First-principles data

[LAK on r2SCAN geometries] non-crystalline In-Ga oxide of metal composition In:Ga = 1:1, Ga atom (bonded to 4 O; 3.48 Å from the defect) at an O vacancy (charge +2; the missing O was bonded to 3 Ga; nearest metals Ga at 2.2 Å, Ga at 2.2 Å, Ga at 2.8 Å, Ga at 2.9 Å and Ga at 3.5 Å) (remark: such values missed their lab check; a learned potential made the glass): quadrupole coupling C_Q of ⁷¹Ga = -13.4 MHz
[one-shot HSE06 on r2SCAN+rVV10 orbitals and geometries] free-standing (112) slab of tetragonal (P42/nmc) ZrO2 with 8 cation layers, reference cell for hkl: 3.6 × 3.6 × 5.2 Å, adsorbate loading per face: 1 H2O per 37 Å² (remark: not checked against measurements; the bare film is only metastable; it may have no barrier to the lower form; sensitive to the arrangement of H; only metastable): change in ionisation energy from the bare film (from the bulk band edge, mean of both faces) = 0.57 eV
[HSE06] baddeleyite-type HfO2, Ta–Ca complex (Ta_{Hf}–Ca_{Hf}), most stable configuration of each charge state (remark: the pair may not be bound; the supercell may bias an open shell's anisotropy; a charge isn't stable at this strain; not checked against measurements): transition level above the valence band top at a hydrostatic volume change of -1.5% (-2/-3) = 5.738 eV
[HSE06] N replacing O near the interface of SiO2 on the polar GaN surfaces, amorphous SiO2 on GaN(000-1) (N face), interface no. 2, 1.2 Å from the interface into the SiO2, site with 2 Si nearest neighbours (remark: one site in one model): net spin moment (charge state +3) = 0.00 μB, length of the N atom's shortest bond, to N (charge state +3) = 1.248 Å, intrinsic atomic orbital (IAO) charge of the N atom (charge state +3) = -0.27 e
[rev-vdW-DF2] S in place of one Mo atom 0.7 Å below the Mo(111) surface, S relaxes off the site (remark: this method missed its lab check on pure metals): substitution energy (S taken from gaseous H2S minus H2, Mo returned to solid Mo) = -1.49 eV, segregation energy (from the like site 5.2 Å deep, negative if this site is favored) = -2.75 eV
[r2SCAN+rVV10 with HSE06 band edges] Mg3CdTe4 (P-43m), Si-for-Mg substitution, atomically ordered alloy (remark: spin-orbit coupling matters here, and is left out; a charge may not be stable; the host's gap may be too narrow): transition level above valence band (0/-1) = 2.72 eV, transition level below conduction band (0/-1) = 0.03 eV
[r2SCAN] H_i defect in amorphous In-Al-Zn oxide, cation ratio In:Al:Zn = 3:1:2, charge state -1, H forms a hydroxyl on an O with two In neighbours (2.17, 2.19 Å), nearest other O 1.75 Å from H (remark: a learned potential made the glass; this method's wavenumbers just missed their lab check): harmonic O-H stretch wavenumber = 3257 cm-1, O-H bond length = 0.987 Å, Bader charge of H = 0.59 e
[rev-vdW-DF2//r2SCAN+rVV10] fluorinated rutile SnO2(110) (9.3 F/nm²), reaction Sn(C2H5)3* + F* + Zn(C2H5)2(g) → Sn(C2H5)4* + ZnF(C2H5)(g) at a top Sn atom (originally bonded to 5 O and 1 F), A = 1.29 nm² per surface cell (remark: not checked against measurements; a state may be metastable; sensitive to the slab's thickness): reaction energy of the ligand's uptake = 1.00 eV
[r2SCAN ΔSCF on r2SCAN+rVV10 geometries] p(2×1)-O/W(110) (0.5 ML, threefold hollow), C atom (in C6H14N; bonded to 3 H and C; one of 4 alike) of the adsorbed product of the step SiH3(NiPr2) → SiH3* + NiPr2*, adsorbate coverage of 0.88 per nm² (remark: not checked against measurements; the product may have lower forms): core-level C 1s binding-energy shift (relative to C bonded to 3 H and C in gaseous SiH3(NiPr2), after adding the adsorbate-free surface's work function) = -0.93 eV, initial-state part of the C 1s shift (relative to C bonded to 3 H and C in gaseous SiH3(NiPr2), after adding the adsorbate-free surface's work function) = 0.73 eV, final-state (screening) part of the C 1s shift (relative to C bonded to 3 H and C in gaseous SiH3(NiPr2), after adding the adsorbate-free surface's work function) = -1.66 eV
[PBEsol] interfacial diffusion of Si at the Rh(111)/α-Al2O3(0001) coincidence interface with Al termination, 3:1 coincidence cell, rotation angle 30°, Al2O3 strained by -2.2% and -2.2% (remark: the same calculation in r2SCAN missed its lab check; an idealized interface; the cell's two interfaces act on each other across the thin layer): energy of the substitutional Si above the most stable state of Si there = 0.00 eV, energy of the pair of substitutional Si and a vacancy on Rh sites above the most stable state of Si there = 1.10 eV, energy of the Si interstitial or interstitialcy above the most stable state of Si there = 0.32 eV
[optB88-vdW//rev-vdW-DF2] ZrBr2* + H* → ZrBr* + HBr* step on Al-terminated ZrAl3(110) with the D0₂₃ structure (remark: this method puts whole depositions too far uphill): reaction energy (each species adsorbed separately) = 2.03 eV
[DD-r2SCAN + one-dimensional multiphonon theory with HSE06 coupling] β-Ga2O3, Au-for-Ga substitution, Ga site surrounded by 6 O atoms averaging 2.00 Å away, m_tot(q = 0) = 0 μB, m_tot(q = -1) = 1 μB (remark: such values missed their lab check badly, and real capture can be far faster): direct multiphonon capture cross-section at 300 K (electron capture at charge 0) = 8.3e-16 cm²
[HISS] HfSiO4 (I4_1/amd), Mn-for-Hf substitution, N↑ − N↓ equivalent to 3 μB at q = 0 and 4 μB at q = -1 (remark: this method missed its lab check): transition level above valence band (0/-1) = 1.45 eV, transition level below conduction band (0/-1) = 6.75 eV
[rev-vdW-DF2] clean palladium (111) surface, ordered monolayer of the carboxylic acid C11H5F17O2 (R-COOH → RCOO* + ½ H2, R = 1H,1H,2H,2H-perfluorodecyl), areal density 2.54 nm⁻², 1-molecule supercell (remark: not checked against measurements; r2SCAN+rVV10's magnetism here may be an artefact; without spin, though the layer may be magnetic): reaction energy per molecule (from the uncoated surface and the gas, negative if favourable) = -0.89 eV, reaction energy per area (from the uncoated surface and the gas, negative if favourable) = -2.3 eV/nm²
[HSE06-D3//r2SCAN+rVV10] SiMe3(NHSiMe3) adsorbed on hydroxylated hexagonal La2O3(0001), with 10.0 OH per nm², coverage 0.83 × 10¹⁴ cm⁻², molecular state (remark: not checked against measurements; one of several forms of this termination; the surface is metastable, as it has a lower form; a bond of the surface opens): adsorption energy (negative if bound) = -1.36 eV
[HSE06] V_O defect in the interface region of HfO2 on GaN(0001), amorphous HfO2 on GaN(000-1) (N face), interface no. 2, 4.7 Å from the interface into the HfO2, site with 3 Hf nearest neighbours (remark: one site in one model): net spin moment (charge state 0) = 0.00 μB, shortest distance across the vacancy, Hf-Hf (charge state 0) = 3.26 Å
[HSE06] 2H-WS2, H–Nb complex (H_{i}–Nb_{W}), 2H polytype, at the measured lattice, charge 0, C2v symmetry, local vibrational mode: the highest of 5: harmonic wavenumber = 1636 cm-1
[r2SCAN+rVV10 with HSE06 band edges] GaAlSb2 (P-4m2), Ni-for-Al substitution, ordered alloy, under the most favorable growth conditions for the defect, Δμ_Ni = -0.86 eV and Δμ_Al = -0.48 eV relative to the elemental phases (remark: not checked against measurements): formation energy with Fermi level at valence band top (charge 0) = 2.04 eV, formation energy with Fermi level at valence band top (charge -1) = 2.47 eV, formation energy with Fermi level at valence band top (charge -2) = 3.45 eV, formation energy with Fermi level in mid gap = 1.93 eV
[PBEsol on r2SCAN+rVV10 geometries] MFM capacitor at V = 0 (film: Pca21 Hf0.5Zr0.5O2 (001), both electrodes: Mo (110)), 8 cation planes thick, ordered alloy, bcc Mo strained to fit the film, abrupt single-domain model, polarization counted from cubic fluorite, with Ti in place of all the outermost cations at its top interface, polarized away from the top interface (remark: not checked against measurements): out-of-plane electric field in the film (negative if it opposes the polarization) = 2.2 MV/cm
[r2SCAN+rVV10] SiO2 (amorphous, 4.1 surface OH per nm²), Nb atom (in Cl3Nb; bonded to 3 Cl, and to 2 O of the surface) of the adsorbed product of the step O-H* + O-NbCl4* → (O)2NbCl3* + HCl (earlier: NbCl5 binds at O-H and loses Cl as HCl), adsorbate coverage of 0.69 per nm² (remark: one small patch, and a learned potential made the glass; the surface is metastable, as it has a lower form; the product may have lower forms): shortest bond length Nb-Cl = 2.26 Å, longest bond length Nb-Cl = 2.37 Å, shortest bond length Nb-O (to the surface) = 1.84 Å, longest bond length Nb-O (to the surface) = 1.89 Å, height above the adsorbate-free surface's top heavy atom = 1.0 Å
[r2SCAN+rVV10] short-circuited RhAl(001)/Ga0.67Sc0.33N(0001)/RhAl(001) capacitor with a wurtzite film and Al-terminated electrodes, 8 cation planes thick, ordered alloy with zigzag chains of the rarer cation, CsCl-type RhAl strained to fit the film, abrupt single-domain model, at the interface that the polarization points toward (remark: not checked against measurements): areal density of contacts from the film's Ga to the electrode's Al = 7.0 per nm², shortest length of contacts from the film's Ga to the electrode's Al = 2.58 Å, mean length of contacts from the film's Ga to the electrode's Al = 2.64 Å, areal density of contacts from the film's Sc to the electrode's Al = 4.7 per nm², shortest length of contacts from the film's Sc to the electrode's Al = 3.01 Å, mean length of contacts from the film's Sc to the electrode's Al = 3.16 Å
[TASK on r2SCAN geometries] hexagonal wurtzite-phase CdSe, space group P6₃mc (No. 186), with Cl on 6.25% of the Se sites (1.1×10^21 cm^-3), neutral dopant repeated periodically, cell clamped at the dopant-free r2SCAN+rVV10 lattice, SO coupling ignored (remark: the same calculation in HSE06 missed its lab check): calculated change in the band gap on doping (between the host-like band edges) = -0.134 eV
[r2SCAN] Ti2CN (I4_1/amd), Cd-for-Ti substitution, atomically ordered alloy: Bader charge of Cd = 0.99 e, magnetic moment of Cd = 0 μB, relaxation volume = 7.1 Å³, shortest Cd-C distance = 2.24 Å, shortest Cd-N distance = 2.30 Å
[r2SCAN] interstitial O in amorphous Ga-Zn-O with an Ga/Zn atomic ratio of 1/1, site whose relaxed q = 0 state is a peroxy group, bonds in Å: first O to Ga 1.93 and Zn 2.02, second O to Zn 1.96 and 1.96 (remark: a learned potential made the glass; not checked against measurements, and a related check on crystals missed; one site in one model; may include the glass's own relaxation): transition level above valence band (0/-2) = 0.69 eV
[r2SCAN ΔSCF on r2SCAN+rVV10 geometries] bare Rh(111), C atom (in CH3S; bonded to 3 H and S) of reacted MeSH (split into CH3S (on Rh) and H (on Rh)), coverage 1.01 per nm² (remark: its lab check passed, but had no case like this; other products may be lower): core-level C 1s binding energy (from the Fermi level, calibrated to one measured line) = 284.94 eV
[optB86b-vdW on r2SCAN geometries] NbC (Fm-3m), Re on Nb's site, rich limits set by the pure elements or spontaneous vacancies, ignoring other compounds (remark: not checked against measurements): solution energy (Nb-rich, Re from bulk Re) = 1.52 eV, solution energy (C-rich, Re from bulk Re) = 1.39 eV
[r2SCAN] oxygen interstitial near the heterointerface of an amorphous La2O3 film on amorphous SiO2, 2.0 Å into the amorphous SiO2 from interface 1, bonded to 1 La + 1 O + 1 Si at charge 0, bonded to 2 Si at charge -2 (remark: one site in one model; includes a wider rearrangement of the stack; not converged with the cell's size; the same calculation in HSE06 missed its lab check): transition level above valence band of amorphous La2O3 (0/-2) = 0.23 eV
[HSE06 on r2SCAN geometries] amorphous In-Ga-Zn oxide (In:Ga:Zn = 4:1:1), In atom (neighbours O at 2.07, 2.08, 2.16, 2.18, 2.51 and 2.60 Å; nearest metal Zn at 3.01 Å; 6.13 Å from the defect) at an O vacancy holding one H (charge 0; as H on metal; the missing O was bonded to 3 In; nearest metals In at 1.9 Å, In at 2.3 Å, In at 2.8 Å, In at 3.1 Å and Ga at 3.1 Å) (remark: not checked against measurements; a learned potential made the glass; the structure isn't a minimum in HSE06; this method's Ga and In couplings were 30 to 70% too small in two measured radicals; the isotropic part lacks core polarization; this form is never the stable one in HSE06): isotropic ¹¹⁵In hyperfine coupling = 75.9 MHz, principal ¹¹⁵In hyperfine value (smallest in size) = 73.7 MHz, principal ¹¹⁵In hyperfine value (middle in size) = 73.9 MHz, principal ¹¹⁵In hyperfine value (largest in size) = 79.9 MHz
[r2SCAN] amorphous In-Ga-Zn oxide (In:Ga:Zn = 2:1:1), O atom (bonded to 2 In and 1 Zn; to 3 In and 1 Zn without the defect; 2.10 Å from the defect) at interstitial H (charge -1; as a hydroxyl; nearest metals Zn at 2.6 Å, In at 2.7 Å, In at 3.0 Å, In at 3.1 Å and In at 3.1 Å) (remark: not checked against measurements; a learned potential made the glass; metals trap two of the electrons, and in HSE06 such forms are almost never as stable as charge +1; includes a lasting rearrangement of the glass; without the cell's charged background, about 0.2 eV higher per unit of positive charge; with the core hole its sign may differ): initial-state O 1s binding-energy shift (relative to its element's mean in the defect-free film) = -0.80 eV, initial-state O 1s binding-energy shift (relative to the same atom without the defect) = -0.33 eV
[r2SCAN + one-dimensional multiphonon theory with HSE06 coupling] InGaZnO4 (P2/m), W–Sn complex (W_{In}–Sn_{In}), ordered cation arrangement, In site with 6 O at 2.19 Å average plus In site with 6 O at 2.19 Å average, magnetization 1 μB in charge state +3, 2 μB in charge state +2, metastable geometry in charge state +2 (remark: the pair isn't bound at some charges; from an extrapolated curve; such values missed their lab check badly, and real capture can be far faster): direct multiphonon capture cross-section at 300 K (electron capture at charge +3) = 4.9e-15 cm²
[RPBE] InN (P6_3mc), WZ, [0001] tension, other σ_ij = 0: true tensile stress (at 1% tensile strain) = 1.65 GPa, true tensile stress (at 2.5% tensile strain) = 4.17 GPa, true tensile stress (at 5% tensile strain) = 8.34 GPa, true tensile stress (at 7.5% tensile strain) = 12.2 GPa, true tensile stress (at 10% tensile strain) = 15.5 GPa, true tensile stress (at 12.5% tensile strain) = 17.8 GPa
[r2SCAN on HSE06 geometries] wurtzite GaN, Mg–In complex (Mg_{Ga}–In_{Ga}), charge 0, spin 1/2, about C1 symmetry, nucleus: Mg with 4 N at 2.03 to 2.05 Å, part of the defect, 2.05 Å from the atom with the most spin (remark: may not be the lowest state of this charge; the cell is far too small for this state; sensitive to the k-mesh; the isotropic part lacks core polarization): isotropic ²⁵Mg hyperfine coupling a = 1.50 MHz, axial ²⁵Mg hyperfine coupling b (A∥ = a + 2b) = -0.17 MHz